Simulation summary

Within DD-r²SCAN, an oxygen–aluminum divacancy (V_{O}–V_{Al}) in theta-aluminum oxide (charge-state-specific ground-state geometry) (remark: not checked against measurements) is found to have a relaxation volume of the defect with charge 0 of -3.4 Å3.

an O vacancy with added 2 F near the interface of amorphous Al2O3 on bixbyite In2O3(001) (0.0 Å into the bixbyite In2O3 from interface 1) was studied in HSE06 (remark: one site in one model; not checked against measurements), where its binding energy (positive if bound) relative to 2 separate atoms of interstitial F 7.2 Å into the bixbyite In2O3 (Fermi level at the VBM of bixbyite In2O3) equals 0.14 eV, its binding energy (positive if bound) relative to 2 separate atoms of interstitial F 7.2 Å into the bixbyite In2O3 (Fermi level at mid-gap of bixbyite In2O3) equals 5.34 eV and its binding energy (positive if bound) relative to 2 separate atoms of interstitial F 7.2 Å into the bixbyite In2O3 (Fermi level at the CBM of bixbyite In2O3) equals 5.27 eV.

Within r2SCAN, the Σ3 (110) twist grain boundary in rock-salt TiC is found to have a shortest C–C interatomic distance of 1.47 Å, a minimum C–Ti separation of 1.98 Å and a shortest Ti–Ti interatomic distance of 2.76 Å.

the gas-phase dissociative ionization e⁻ + TiMeF → TiF⁺ + CH3 + 2 e⁻ was studied in ωB97M-V//ωB97X-D3(BJ) (remark: not checked against measurements), where its thermochemical reaction threshold ΔE(0 K) equals 9.58 eV.

An Au interstitial defect (Auᵢ) in monoclinic hafnia (N↑ − N↓ equivalent to 0 μB at q = +3 and 1 μB at q = +2) was studied in DD-r²SCAN + one-dimensional multiphonon theory with HSE06 coupling (remark: one charge is never the lowest (negative U); the host also self-traps holes; the repulsion is overstated; such values missed their lab check badly, and real capture can be far faster), where its direct multiphonon hole capture cross-section at room temperature, charge state +2 equals 1.4e-23 cm².

An O atom (bonded to 1 In, 1 Ga and 2 Zn at 1.85 to 2.41 Å) in low-density amorphous InGaZnO₄ (5.53 g/cm³) (quenched structure 2, no defects) was studied in r²SCAN with semicore states (remark: such values missed their lab check; a learned potential made the glass), where its ¹⁷O quadrupole coupling C_Q (eQV_zz/h) equals 3.90 MHz.

Within r²SCAN ΔSCF, an O atom (neighbours Zn at 1.98 Å (which has 4 O), Zn at 2.00 Å (4 O), Zn at 2.06 Å (4 O), Zn at 2.09 Å (4 O)) in amorphous oxide of In and Zn in the atomic ratio 1:3 (quenched structure 1, no defects) (remark: not checked against measurements; a learned potential made the glass) is found to have an O 1s XPS binding energy shift vs. the mean over O atoms in the defect-free film of -0.08 eV.

Within HISS, the Si_C defect near the polar-face SiO₂/4H-SiC interface (site bound to 4 Si in 4H-SiC, 6.4 Å from interface 1, where its (0001) silicon face meets SiO₂) (remark: one site in one model; the same calculation in HSE06 missed its lab check) is found to have a thermodynamic transition level ε(+1/0) relative to the 4H-SiC valence band maximum of 0.45 eV.

A Ga atom (bonded to 4 O; 2.51 Å from the defect) at interstitial H (charge +1; as a hydroxyl; nearest metals Zn at 2.5 Å, Ga at 2.5 Å, In at 2.6 Å, In at 2.8 Å and In at 2.9 Å) in amorphous InGaZnO_x (In/Ga/Zn molar ratio 3/1/2) was studied in r2SCAN (remark: such values missed their lab check; a learned potential made the glass; the sign means little, as η is near 1), where its ⁷¹Ga quadrupolar coupling constant C_Q equals 7.9 MHz and its ηQ equals 0.91.

The reaction Si-O + H2O → Si-OH + H-O of one molecule with one Si-O bond in a-Y₂Si₂O₇ (at one 1.66 Å bond picked as typical, with the attacked Si bonded to 4 O, and the leaving O to 1 Si and 2 Y at angles of 99° and 126° to the bond, with the molecule beside it, before it reacts) was studied in r²SCAN+rVV10 (remark: a learned potential made the glass; other bonds change too), where its Si–O distance (attacked atom to leaving atom) equals 1.70 Å, its separation between the Si under attack and the incoming molecule's O equals 2.84 Å, its O(molecule)–H(transferred) distance equals 1.03 Å and its distance between the leaving-group oxygen and the transferring hydrogen equals 1.46 Å.

Within CCSD(T)//ωB97X-D3(BJ), dissociative electron ionisation of isolated TiF₃(NH₃) (products: TiF₃, NH₃⁺, 2 e⁻) (remark: not checked against measurements) is found to have a thermochemical reaction threshold ΔE(0 K) of 11.19 eV.

the gas-phase dissociative electron attachment e⁻ + CF2CFCF2 → CF2=C=CF2 + F⁻ (parent molecule: pentafluoroallyl radical) was studied in PBE0-D3(BJ)//ωB97X-D3(BJ) (remark: not checked against measurements), where its thermochemical reaction threshold ΔE(0 K) equals -0.37 eV.

Within ωB97M-V//ωB97X-D3(BJ), gaseous SnCl2(NSi2H6) (name: dichloro(disilylamido)tin) (remark: not checked against measurements) is found to have an AEA of 3.93 eV.

single Al atom on freestanding pristine monolayer MoSe₂ in the 1H phase (at the highest point of the minimum-energy path through the sheet) was studied in r²SCAN+rVV10, where its E_def(sheet) equals 5.33 eV.

Within r²SCAN+rVV10//rev-vdW-DF2, Si₃H₈* decomposition to SiH₃SiHSiH₃* + H* on the Si termination of C49-TiSi₂(021) in the a < c < b cell setting (remark: the same calculation in rev-vdW-DF2 missed its lab check; further bonds break past the saddle; the top lies below the separated reactants or products) is found to have an energy of the activated complex relative to the reactant in the gas phase of -1.11 eV.

C at the Cu(111)/3C-SiC(111) coincidence interface with Si-terminated SiC (0.72 nm² of interface per solute atom, surface cell ratio 13:9, relative rotation 13.9°, residual SiC strain -1.4% / -1.4%) was studied in PBEsol (remark: the same calculation in r2SCAN missed its lab check; an idealized interface, with no sites tried inside the SiC; the conductor would break within itself first; includes a transfer of charge that parted faces wouldn't have), where its Rice-Wang change in work of separation per solute atom, solute on the SiC fracture surface (negative if embrittling) equals -2.26 eV.

Within r²SCAN+rVV10//rev-vdW-DF2, the reaction (CH3)3CN* → CH3C(CH2)(CH3)N* + H* on Mo(321) (remark: the same calculation in rev-vdW-DF2 missed its lab check) is found to have an activation energy from the adsorbed reactant of 0.88 eV.

tetragonal (P42/nmc) Hf0.5Zr0.5O2 with Gd on 12.5% of the cation sites and compensating vacancies on 3.12% of the O sites (clamped to the polar phase's (001) plane at -2% biaxial strain, in its own lowest orientation, one quasi-random Hf14Zr14Gd4O62 cell) was studied in r²SCAN+rVV10 (remark: the tetragonal cell is distorted, and is tetragonal only on average; nearer to cubic than to tetragonal), where its mean Z* of Gd equals 4.08 e, its mean Z* of Hf equals 5.23 e, its mean Z* of Zr equals 5.33 e and its mean Z* of O equals -2.65 e.

a dangling bond on an O atom bonded to two Hf, near the interface between amorphous HfO₂ and 1L WSe₂ (1.2 Å into the amorphous HfO2 from interface 2, total charge 0, reaction: O-H → bare O + H on a nearby anion) was studied in RPBE (remark: one path at one site in one model; not checked against measurements), where its activation energy of the forward reaction equals 0.42 eV, its reverse reaction barrier equals 0.18 eV and its reaction energy, ΔE equals 0.23 eV.

Within r²SCAN+rVV10//rev-vdW-DF2, SiH₂N(CH₃)₂* → SiHN(CH₃)₂* + H* on Ni/Si-terminated NiSi(111) (remark: the same calculation in rev-vdW-DF2 missed its lab check; the surface itself rearranges) is found to have an activation energy from the adsorbed reactant of 0.54 eV.

antipolar orthorhombic (Pbca) ZrO2 with Si on 12.5% of the cation sites, with the dopants clustered on neighbouring sites (σ = 0, Zr₂₈Si₄O₆₄ supercell) was studied in r²SCAN+rVV10, where its effective coordination of Si atoms equals 4.9, its mean bond length of silicon atoms equals 1.744 Å, its effective coordination of Zr atoms equals 6.6, its mean bond length of zirconium atoms equals 2.143 Å, its effective coordination of O atoms equals 2.9 and its mean bond length of oxygen atoms equals 2.050 Å.

Interstitial H in trigonal Te (space group P3121) (with the pure elements as reservoirs) was studied in r²SCAN+rVV10 with HSE06 band edges (remark: an unsure finite-size correction; not checked against measurements), where its defect formation energy with EF halfway between the VBM and CBM equals 0.89 eV and its equilibrium charge state for a mid-gap Fermi level equals 1 e.

Within r2SCAN, a zirconium–oxygen divacancy (V_{Zr}–V_{O}) in zircon (ZrSiO₄) (charge-state-specific ground-state geometry) (remark: not checked against measurements) is found to have a relaxation volume of the defect with charge 0 of 5.1 Å3, a slope of the defect formation energy versus biaxial strain in the (001) plane (tensile positive) for charge state 0 of -22 meV/%, a lowest slope of formation energy vs. tensile strain among defect orientations, uniaxial stress along [100], charge 0 of -116 meV/% and a strain sensitivity of the defect formation energy under [100] uniaxial tensile stress, signed maximum over orientations (q = 0) of 95 meV/%.

Within r²SCAN on HSE06 geometries, the C-Sn pair (Cᵢ–Sn_{Si}) in c-silicon (charge +1, spin 1/2, about Cs symmetry, nucleus: Si with 1 C at 1.83 Å, 3 Si at 2.33 to 2.65 Å and 1 Sn at 2.70 Å, 1.83 Å from the atom with the most spin) (remark: sensitive to the k-mesh) is found to have a ∫(ρ↑ − ρ↓) dV over the atom's Voronoi cell of 0.007 electrons.

Within HSE06 on r²SCAN+rVV10 geometries, polar orthorhombic (Pca21) HfO2 with Sr on 6.25% of the cation sites and compensating vacancies on 3.12% of the O sites, with the dopants filling adjacent cation planes in turn, normal to the polar phase's b axis (stress-free, Hf30Sr2O62 cell, uniform polarization reversal through the tetragonal structure) (remark: not checked against measurements; the tetragonal structure is no minimum here, so the path may pass by others) is found to have a polarization switching barrier of 92.3 meV per formula unit.

An O atom (bonded to 3 In and 1 Ga at 2.09 to 2.18 Å) in amorphous InGaZnO_x (In/Ga/Zn molar ratio 2/2/1) (quenched structure 2, no defects) was studied in r2SCAN (remark: such values missed their lab check; a learned potential made the glass), where its ¹⁷O quadrupole coupling C_Q (eQV_zz/h) equals 1.59 MHz and its ηQ equals 0.46.

N₂ on the (0001) surface of ruthenium was studied in RPBE//rev-vdW-DF2 (remark: the same calculation in rev-vdW-DF2 missed its lab check on binding energies), where its adsorption free energy in the harmonic approximation at 200 °C and 10 Pa equals 0.79 eV, its adsorption free energy in the harmonic approximation at 300 °C and 10 Pa equals 1.01 eV and its adsorption free energy in the harmonic approximation at 400 °C and 10 Pa equals 1.23 eV.

the gas-phase DEA reaction SiBr₂I + e⁻ → SiBrI⁻ + Br was studied in ωB97M-V//ωB97X-D3(BJ) (remark: not checked against measurements), where its thermochemical reaction threshold ΔE(0 K) equals 0.52 eV.

Within scalar-relativistic r²SCAN, an isolated system of one neutral helium atom and one neutral magnesium atom (lowest-energy state found, separate α and β spatial orbitals) is found to have a ⟨S**2⟩ at r = 3.25 Å of 0.00.

Within binary-encounter-Bethe (BEB) theory on Hartree-Fock orbitals with an ωB97M-V threshold, gaseous Co(C2H4)2 (name: bis(ethylene)cobalt) (remark: not checked against measurements; its ionization threshold is unsure; Hartree-Fock's electronic state may differ from DFT's; spin-contaminated) is found to have a total ionization cross section at an incident electron energy of 8 eV of 0.668 Å², a total ionization cross section at an incident electron energy of 10 eV of 1.36 Å², a total ionization cross section at an incident electron energy of 12 eV of 2.10 Å², a total ionization cross section at an incident electron energy of 15 eV of 3.43 Å², a total ionization cross section at an incident electron energy of 20 eV of 6.08 Å² and a total ionization cross section at an incident electron energy of 30 eV of 10.1 Å².

Within PBEsol on r²SCAN geometries, an extra Be atom in amorphous SiO2 (charge +2, Fermi level at mid-gap, mean over cells' lowest sites) (remark: not checked against measurements; a learned potential made the glass) is found to have an E_sol vs. bulk Be of 1.03 eV and a solution energy with a gas-phase Be atom as reference of -2.95 eV.

Within r2SCAN, an O atom (bonded to 2 In and 1 Ga; 3.19 Å from the defect) (the lower in shift of 2 such) at an O vacancy (charge 0; the missing O was bonded to 3 In and 1 Ga; nearest metals In at 1.9 Å, In at 2.2 Å, In at 2.5 Å, Ga at 3.1 Å and Ga at 3.5 Å) in amorphous In-Ga oxide (In:Ga = 3:1) (remark: not checked against measurements; a learned potential made the glass; it may ionize in a larger cell; includes a lasting rearrangement of the glass; with the core hole its sign may differ) is found to have an O 1s binding energy shift without final-state effects, relative to the O average in the defect-free film of -0.23 eV and an initial-state contribution to the O 1s binding energy shift, referenced to the same atom with no defect present of -0.28 eV.